Calculated properties

rev-vdW-DF2+U gives orthorhombic O4VZr (Pmc2_1, orthorhombic) (NSP calculation) (remark: doubtful: it includes the strain energy of another functional's geometry) an energy difference E − E_FM (reference initialized as FM) of 576.8 meV per V atom.

DFT (r2SCAN) predicts that trigonal O6ScV2Y (P-3m1, trigonal) (ferromagnetic (0001) sheets with alternating magnetization) (remark: doubtful: it includes the strain energy of another functional's geometry) has an energy difference E − E_FM (reference initialized as FM) of 1.49 meV per V atom.

vdW-DF-cx gives VTaSe4 (P-6m2) (spins alternating (0001) planes) (remark: doubtful: it includes the strain energy of another functional's geometry) an energy difference E − E_FM (reference initialized as FM) of 3.86 meV per V atom.

DFT-PBEsol predicts that BaVO2S (Pmm2) (no spin) has an energy difference E − E_FM (reference initialized as FM) of 72.94 meV per V atom.